Calculated properties

Compound; Theory; Remark; φBn [eV]; φBp [eV]; measured
Fm-3m Cu(110) on F-43m CdSe(110); r2SCAN+rVV10 with HSE06 band edges; this method failed a lab check: a barrier's change between two metals on one substrate; -0.18; 1.57; Cu on CdSe: Schottky barrier for electrons 0.33 eV (300 K, n-type)